DFT results

A neutral missing Se atom (VSe) (next to 3 W) in tungsten titanium selenide WTiSe4 (P-6m2) (24-atom simulation cell, with respect to the elemental phases) was studied in PBEsol (remark: doubtful: it includes the strain energy of another functional's geometry), where its defect formation energy equals 3.62 eV.

L11 CoPt (11-20) (R-3m) (5.3 Å thin film) was studied in PBEsol, where its specific surface energy equals 2.36 J m-2.

Within PBEsol, a neutral O interstitial in rutile CrO2 (P42/mnm) (24-atom cell, O-rich) is found to have a defect formation energy of 2.81 eV.

Within PBE, a neutral missing Si atom (VSi) in molybdenum cobalt silicide MoCoSi (F-43m) (24-atom simulation cell) is found to have a mean radial displacement of the defect's first coordination shell (positive outward) of 0.060 Å and a displacement d_max of the most displaced host atom of 0.068 Å.

the magnesium zirconium oxide MgZrO3 (R-3) was studied in PBE, where its static dielectric constant equals 16.6.

ordered Cd0.5Zn0.5S0.5Se0.5 (P3m1) (+1% biaxial strain in the (0001) plane, indexed on the ordered cell) was studied in PBE, where its a equals 4.161 Å and its lattice parameter c equals 6.707 Å.

The (001) surface of MnP-type PtGe (Pnma) (12.2 Å film) was studied in PET-MAD-S 1.6 (machine-learned potential), where its specific surface energy equals 1.15 J m-2.

Within WC, D019 AlZr3 (0001) (7.5 Å thin film) (remark: doubtful: it includes the strain energy of another functional's geometry) is found to have a specific surface energy of 1.87 J m-2.